DFT results

When the bismuth vanadium oxide Bi₄V₂O₁₁ (Cm) is calculated with DFT-r2SCAN, the shear modulus is 29.6 GPa, the Young's modulus is 74.5 GPa, the Poisson ratio is 0.26, the density is 7.64 g/cm³, the hydrostatic bulk modulus is 48.7 GPa and the universal anisotropy index is 1.3. We ran DFT-r2SCAN on La₂Ir₂Ge₂C (C2/m) and found that its field gradient Vzz (La) is 6.88 ×10²¹ V/m², its field gradient's asymmetry (La) is 0.34, its quadrupole coupling size (La) is 34.3 MHz, its highest NQR line (La) is 7.25 MHz, its field gradient Vzz (Ge) is 9.93 ×10²¹ V/m² and its field gradient's asymmetry (Ge) is 0.58. We ran DFT-r2SCAN on intermetallic Pt₇Zn (Fm3̄m) and found that its plasma frequency is 7.26 eV, its rms Fermi velocity is 4.98 ×10⁵ m/s and its resistivity times mean free path is 5.17 ×10⁻¹⁶ Ω m². When HfFe4Au (F-43m) is calculated with DFT-r2SCAN, the unscreened plasma energy of free electrons is 3.35 eV, the lowest plasmon is 13.45 eV, the plasmonic quality −ε1/ε2 at 633 nm is 0.19, the sunlight absorbed by an opaque piece is 38 %, the daylight through a 10 nm film is 21 % and the mean interband ε2 from 800 to 2500 nm is 53.